Simulation summary

HSE12s run on ordered Mg4.5Cd0.5Au3 (P-6), small pair separation finished: mean density of states in a window of roughly ±0.4 eV centred on EF = 0.291 states/eV per atom
vdW-DF-C09 run on Pt5NiAl9 (P3m1), neutral Al vacancy (VAl) (site 4 of 9), 45-atom supercell (remark: doubtful) finished: mean density of states in a window of roughly ±0.4 eV centred on EF = 0.247 states/eV per atom
DFT-PBEsol run on Nb2IrSi2 (C2/m) finished: mean density of states in a window of roughly ±0.4 eV centred on EF = 0.476 states/eV per atom
rev-vdW-DF2 run on V2Mo2S4TeSe3 (Pm) finished: mean density of states in a window of roughly ±0.4 eV centred on EF = 0.354 states/eV per atom, degree of spin polarisation around EF = -22.25 %, largest atomic spin magnetic moment = 0.744 Bohr magnetons, E_mix (ref. VMoS2Te2 and VMoS2Se2, both R3m) = 3.899 meV atom⁻¹
DFT-r2SCAN run on Y2Pd5Si2 (P4/mmm), Ge replacing Si (GeSi), site fraction 1/8 finished: mean density of states in a window of roughly ±0.4 eV centred on EF = 0.326 states/eV per atom
rMS-RPBEl run on CaIrAl4Si2 (P4/mmm), Sr replacing Ca (SrCa), site fraction 1/4 finished: mean density of states in a window of roughly ±0.4 eV centred on EF = 0.211 states/eV per atom
DFT-r2SCAN run on Ta2MnAu9 (P4/mmm) (remark: doubtful) finished: mean density of states in a window of roughly ±0.4 eV centred on EF = 0.801 states/eV per atom
DFT-r2SCAN run on Ba2AuSn3 (Fmmm), Pt replacing Au (PtAu), site fraction 1/4 finished: mean density of states in a window of roughly ±0.4 eV centred on EF = 0.386 states/eV per atom
HSEsol run on MgSc3Au2 (Pmc21), In replacing Mg (InMg), site fraction 1/4 finished: mean density of states in a window of roughly ±0.4 eV centred on EF = 0.436 states/eV per atom
DFT-PBEsol run on Fe2Ir2Rh2Pt3 (Cm) (remark: not the ground state) finished: mean density of states in a window of roughly ±0.4 eV centred on EF = 1.165 states/eV per atom, degree of spin polarisation around EF = 3.85 %, largest atomic spin magnetic moment = 2.820 Bohr magnetons, E_mix (ref. Fe2Ir4Pt3 and Fe2Rh4Pt3, both C2/m) = -3.009 meV atom⁻¹
DFT-HSE06 run on Zr4ZnGa (P4/mcc), neutral Zr vacancy, 24-atom cell finished: mean density of states in a window of roughly ±0.4 eV centred on EF = 0.808 states/eV per atom
r²SCAN+rVV10 run on ZrFe5Ga7 (C2), neutral Ga vacancy (next to 6 Fe, 7 Ga and 1 Zr), 26-atom cell finished: mean density of states in a window of roughly ±0.4 eV centred on EF = 0.473 states/eV per atom, degree of spin polarisation around EF = -22.17 %, net spin magnetic moment per cell = 21.05 Bohr magnetons, largest atomic spin magnetic moment = 2.687 Bohr magnetons